Computed values

## monoclinic Al3InPAs3 in Pm
r2SCAN meta-GGA results
volume: 23.5 Å³/atom

## trigonal TiPI in P3m1, point defect Si_P, 1 out of 9
PBE+D3(BJ) results
unit-cell parameter a: 3.621 Å
unit-cell edge length c: 5.973 Å
⟨d⟩ from the doped site to its 3 NNs: 2.525 Å
volumetric strain based on volume per atom: -1.264 %

## orthorhombic Al3In2PAs4 (010) surface in Imm2, 4.1 Å thick film
PET-OMAD-S+D3(BJ) (machine-learned potential) results
surface energy: 0.84 J/m^2

## cubic Ga4PN3 in P-43m, point defect S_P, 1 out of 4
PET-MAD-S 1.6 (machine-learned potential) results
substitution energy E_sub: -1.09 eV

## trigonal Sc2YN3 (10-10) surface in P-3m1, 11.3 Å thick film
GGA-PBEsol results
work function φ: 3.65 eV

## rhombohedral Al3GaInAs5 (11-20) surface in R3m, 4.1 Å thick film
HSE06 hybrid DFT results
calculated minimum vertical band gap: 2.615 eV

## GeSi2C2Sn in Cm
r²SCAN+D3(BJ)-ATM results
DOS within ~0.4 eV of E_F: 0.204 states/eV per atom

## Heusler-type Mn3Si, point defect Si_Mn× (next to 8 Mn), simulation box of 32 atoms
GGA-PBE results
remark: doubtful
DOS within ~0.4 eV of E_F: 0.790 states/eV per atom
spin polarization near the Fermi level: 78.65 %
total magnetic moment per cell: 5.223 μ_B
highest spin magnetic moment among all atomic sites: 2.527 μ_B

## cubic TlAs (110) surface in F-43m, 13.5 Å thick film
GGA-PBEsol results
DOS within ~0.2 eV of E_F: 0.048 states/eV per atom

## trigonal WTaN2 in P3m1, point defect Mo_W, 25% Mo doping
DFT-LDA results
DOS within ~0.4 eV of E_F: 0.603 states/eV per atom

## AlCu in P-6m2, (11-20) surface, 9.8 Å film
GGA-PBEsol results
DOS within ~0.2 eV of E_F: 0.297 states/eV per atom

## MgSiN2, (110)-oriented film, film thickness ~10 Å, plane indexed on the ordered lattice
GGA-PBE results
ionization potential (IP): 5.31 eV

## NbWO4 in F222
revPBE results
volume: 11.7 Å³/atom

## SrGaAl2As in P3m1, (11-20) surface, 6.4 Å film
GGA-PBEsol results
work function φ: 3.77 eV

## monoclinic Ti6CN5 (010) surface in C2/m, 9.0 Å thick film
r2SCAN meta-GGA results
remark: doubtful: it includes the strain energy of another functional's geometry
surface energy: 2.89 J/m^2

## rhombohedral Ag (0001) surface in R-3m, 21.8 Å thick film
rev-vdW-DF2 results
surface energy: 1.04 J/m^2
experimental value: Ag (Fm-3m): mean surface energy = 1.12 J/m² (polycrystal)